Q: What does RPBE give for C_i at the asymmetric 70° GB (10 -6 -4 1)/(8 -6 -2 -9), hcp Ru (site ranked 1 of 94 from the most stable by a learned potential, 0.99 solute atoms per nm²) (remark: not checked against measurements)?
A: The segregation energy relative to the most stable bulk Ru site (negative = bound) is -1.36 eV.